Computed values

As2 Ga5 P3 [C2, monoclinic], +2.25% shear strain between [010] and [001]; GGA-PBEsol; energy relative to the unstrained structure 2.086 meV/atom; shear stress 1.414 GPa
Ba2 Br2 Mg1 S2 [I4/mmm, tetragonal], +1.2% biaxial strain in the (001) plane; r²SCAN; energy relative to the unstrained structure 2.124 meV/atom; mean in-plane stress σ∥ (positive = tensile) 1.005 GPa
Ge1 Ni2 S4 [Fd3̄m, cubic], -3% biaxial strain in the (001) plane; PET-OMat-S (machine-learned potential); energy relative to the unstrained structure 3.696 meV/atom; mean in-plane stress σ∥ (positive = tensile) -0.826 GPa
Bi1 Hg1 Na1 Sr1 [F4̄3m, cubic], -4.5% biaxial strain in the (001) plane, other dimensions held; GGA-PBEsol; energy relative to the unstrained structure 31.34 meV/atom; mean in-plane stress σ∥ (positive = tensile) -4.054 GPa
Ag4 Ba3 Ca1 F4 Se2 Te2 [I4mm, tetragonal], +2.4% biaxial strain in the (001) plane; SevenNet-l3i5 (machine-learned potential); energy relative to the unstrained structure 3.797 meV/atom; mean in-plane stress σ∥ (positive = tensile) 1.055 GPa
MnTeS2 [R-3m], -1% biaxial strain in the (0001) plane; GGA-PBEsol; energy relative to the unstrained structure 1.972 meV/atom; mean in-plane stress σ∥ (positive = tensile) -1.654 GPa
AlB2-type YSi₂, +1% uniaxial strain along [0001]; SevenNet-l3i5 (machine-learned potential); energy relative to the unstrained structure 0.664 meV/atom; σ_uniaxial (tensile > 0) 1.103 GPa
Al3 As2 In1 Sb2 [R3m, rhombohedral], -2.25% biaxial strain in the (0001) plane, other dimensions held; mBEEF; energy relative to the unstrained structure 13.20 meV/atom; mean in-plane stress σ∥ (positive = tensile) -3.531 GPa
scheelite ZrGeO₄, +6.75% shear strain between [100] and [001]; GGA-PBEsol; energy relative to the unstrained structure 11.10 meV/atom; shear stress 4.984 GPa
Ca3 O1 Si1 [Imma, orthorhombic], +1% uniaxial strain along [010], other dimensions held; SOGGA; energy relative to the unstrained structure 0.702 meV/atom; σ_uniaxial (tensile > 0) 1.273 GPa
Ag1 Zn1 Zr1 [P6̄2m, hexagonal], +3.6% shear strain between [0001] and [1-100]; PET-MAD-S 1.6 (machine-learned potential); energy relative to the unstrained structure 3.470 meV/atom; shear stress 1.723 GPa
Cu5 Ti1 [F4̄3m, cubic], +1.5% uniaxial strain along [110]; PET-OMAD-S (machine-learned potential); energy relative to the unstrained structure 1.660 meV/atom; σ_uniaxial (tensile > 0) 2.795 GPa